r2SCAN+rVV10 gives C4H7O2N in P21 a mean C Bader volume of 8.0 Å³, a mean H Bader volume of 5.0 Å³, a mean O Bader volume of 17.5 Å³ and a mean N Bader volume of 12.1 Å³.
r2SCAN+rVV10 predicts that Ca2PbMgTe4 in P2/m has a Mg–Te nearest-neighbor distance of 3.06 Å, a Ca–Te nearest-neighbor distance of 3.12 Å and a Pb–Te nearest-neighbor distance of 3.18 Å.
DFT (r2SCAN) gives the 155Gd Mössbauer spectrum of Gd5Ge3C in P63/mcm an average Mössbauer isomer shift (IS) referenced to a source in a matrix of SmPd3 of 0.38 mm/s.
DFT (r2SCAN) predicts that Ba3P6O6N8 in P-3 has a 15 component of the elastic stiffness tensor in Voigt notation of -10.4 GPa.
DFT (r2SCAN) gives Pd5Ag2Au5 in C2/m an average volume per atom of 16 A^3/atom.
r2SCAN+U gives Ba2NiOsO6 in P-3m1 an absorption cross section per unit volume of a small sphere in water from 400 to 700 nm of 4.8 μm²/μm³ and an absorption cross section per unit volume of a small sphere in water from 700 to 1350 nm of 1.3 μm²/μm³.
DFT (r2SCAN) gives La2YCo9 in R-3m an E_f of 0.0 eV atom⁻¹.
DFT (r2SCAN) predicts that Zr6C5N in C2/m has a Zr–C nearest-neighbor distance of 2.34 Å and a Zr–N nearest-neighbor distance of 2.35 Å.
DFT (r2SCAN) gives ordered Hf1.5Zr0.5Al in Fmm2 an average partial charge on hafnium by Bader partitioning of 0.59 e, an average partial charge on zirconium by Bader partitioning of 0.89 e and an average partial charge on aluminum by Bader partitioning of -1.33 e.
DFT (r2SCAN) gives η-carbide Mo3Ni3C a saturation magnetisation μ_0M_s of 0.097 T and a spin polarization ratio at the Fermi level of -15 %.
DFT (r2SCAN) gives K3Pu2TiS6 in C2/m a Pu atomic magnetic moment μ(Pu) of 4.73 μ_B and a Ti atomic magnetic moment μ(Ti) of 0.84 μ_B.
DFT (r2SCAN) gives Ti2MnB2 in P4/mbm a 3d orbital population per Ti atom (occupied states) of 2.9, an E_F-referenced center of mass of the occupied Ti 3d partial DOS of -2.16 eV, a 3d orbital population per Mn atom (occupied states) of 5.9, an E_F-referenced center of mass of the occupied Mn 3d partial DOS of -1.49 eV, a 2p orbital population per B atom (occupied states) of 2.7 and an E_F-referenced center of mass of the occupied B 2p partial DOS of -3.11 eV.
DFT (r2SCAN) predicts that VRh2Ir8 in C2/m has an optical dielectric constant (real part, 633 nm) of -24 and a dielectric loss factor ε″ at 633 nm wavelength of 41.
DFT (r2SCAN) gives ZrAgAuIn in F-43m a mean Zr Bader volume of 14.7 Å³, a mean Ag Bader volume of 20.1 Å³, a mean Au Bader volume of 24.0 Å³ and a mean In Bader volume of 18.5 Å³.
r2SCAN+rVV10 predicts that Tl2ThI2Br4 in C2/m has a Br quadrupolar coupling magnitude of 17.8 MHz and a highest nuclear quadrupole resonance frequency of bromine of 9.37 MHz.
DFT (r2SCAN) gives CaMgCu in P21/c a Cu–Cu nearest-neighbor distance of 2.46 Å, a Mg–Cu nearest-neighbor distance of 2.75 Å and a Ca–Cu nearest-neighbor distance of 3.01 Å.